Computed values

According to r²SCAN, CuPd₅Sc₆ (Immm) has an average Bader volume of Sc of 11.0 Å^3, an average Bader volume of Pd of 25.1 Å^3 and an average Bader volume of Cu of 21.1 Å^3. At the r2SCAN+rVV10 level, CeTe₆Tl₃U₂ (C2/m) shows an electron effective mass along the b axis of 22 m₀ and a m_e* at 20° from a of 30 m₀. According to r²SCAN, Ga₄PdRh₅ (P4/mmm) has an avg. Bader charge (Rh) of -0.54 e, an avg. Bader charge (Pd) of -0.10 e and an avg. Bader charge (Ga) of 0.70 e. According to r²SCAN, HfScSi₂ (Amm2) has a product of resistivity and electron mean free path along the least favourable axis of 30.5 ×10⁻¹⁶ Ω m². According to HSE, F₇Rb₃Si (P4/mbm) has a calculated bandgap of 8.06 eV. At the r²SCAN level, Li2Cu(AsO4)(CO3) (P21/m) shows a cell volume per atom of 11.3 Å³/atom. At the r2SCAN+rVV10 level, MgTe₂Zn (Pmc2₁) shows a shear modulus μ of 16.9 GPa, an elastic modulus of 45.0 GPa, a Poisson's coefficient ν of 0.33, a mass density of 4.66 g/cm^3, a bulk modulus B of 44.4 GPa and a Ranganathan–Ostoja-Starzewski anisotropy index of 0.24. According to r²SCAN, AsKO₄Sr (P2₁2₁2₁) has an oxygen 2p occupation number per atom of 5.1 and a centre of gravity of the occupied O 2p states with respect to the top of the valence band of -1.64 eV.